formula & space group & case & functional & remark & result \\
\hline
orthorhombic TaNb₂N₃ & Imm2, orthorhombic & V_N⁰ (site 2 of 4), 24-site supercell & PBEsol & - & average DOS within approximately ±0.4 eV of the Fermi level 0.294 states/eV per atom \\
hexagonal Zr₃CN₂ & P6̄m2, hexagonal & O_C, 1 out of 6 & r2SCAN & - & unit cell dimension a 3.213 Å; unit-cell parameter c 16.56 Å; mean dopant–neighbour distance over the 6 closest atoms 2.341 Å; volume change per atom -0.577 % \\
tetragonal Ta₂NbWC₄ & P4mm, tetragonal & - & HSE06 & doubtful: it includes the strain energy of another functional's geometry & ΔEf -0.47 eV per atom \\
orthorhombic Ba₂PbF₆ & Immm, orthorhombic & (1 0 0) slab, film 8.6 angstroms in thickness & N12 & doubtful: it includes the strain energy of another functional's geometry & surface energy γ 0.32 J m-2 \\
MoPt3 & Pmmm & (110) surface, 4.5 Å film & r2SCAN+SOC & doubtful: it includes the strain energy of another functional's geometry & surface energy γ 1.82 J m-2 \\
La5GaTe8 & I-4 & Y substituting for La (site 2 of 2), 1 in 10 & HSE06 & - & calculated maximum gap around the Fermi energy 1.439 eV; calculated ε(lowest unoccupied) − ε(highest occupied) 1.439 eV \\
Hf2NbCr2C5 & R3m & neutral Nb vacancy, 40-atom cell & PBEsol+DMFT & - & maximum long-time d-shell magnetic moment in the paramagnetic phase 0.902 μB; largest unscreened (instantaneous) d-shell local moment 2.061 μB \\
rhombohedral MgTe & R3̄m, rhombohedral & 2D slab, thickness of 2 layers & HSE06+D3 & - & nearest-neighbor distance averaged over all atoms 2.778 Å; vertical distance between the top and bottom atoms 10.84 Å; mean layer spacing 7.170 Å \\
M-type LuTaO₄ & - & Ni_Ta, 1 out of 4 & r2SCAN+rVV10 & - & substitution energy E_sub 10.80 eV \\
V₂AlC MAX phase & P6₃/mmc, hexagonal & Cu_V, 1 out of 16 & HSE06 & - & average DOS within approximately ±0.4 eV of the Fermi level 0.385 states/eV per atom \\
cubic NbIr₃ & Pm3̄m, cubic & (3 1 1) slab, film 3.5 angstroms in thickness & PET-MAD-S 1.6 (machine-learned potential) & - & surface energy γ 3.27 J m-2 \\
TaSnSSe3 & Pm & sheet, 1 layer & r2SCAN+D3(BJ) & - & nearest-neighbor distance averaged over all atoms 2.565 Å; vertical distance between the top and bottom atoms 3.107 Å; unit cell dimension a 3.637 Å; lattice constant b 6.715 Å \\
tetragonal Sr₂MnAsO₆ & I4/m, tetragonal & - & PBEsol & - & largest atomic spin magnetic moment 3.231 μB \\
rhombohedral CaHgBr₂ & R3̄m, rhombohedral & - & r2SCAN & - & harmonic mean of the directional hole effective masses 1.423 mₑ \\
orthorhombic Ca₂Cu₂Ga & Immm, orthorhombic & (1 0 0) slab, film 6.3 angstroms in thickness & HSE06 & - & calculated energy band gap 0.00 eV \\
rhombohedral Hf₃WAl₈ & R3m, rhombohedral & Pb_Al (site 2 of 4), 1 out of 32 & optB88-vdW & - & average DOS within approximately ±0.4 eV of the Fermi level 0.502 states/eV per atom \\